Ru(0001) with 1 ML of H in fcc hollow sites, reaction MoCl5 → MoCl4* + Cl*, 1.01 nm² supercell; r2SCAN+rVV10; QTAIM charge of the reacting Ru atom at the transition state 0.24 e; QTAIM charge of the reacting Mo atom at the transition state 1.90 e; QTAIM charge of the reacting Cl atom at the transition state -0.48 e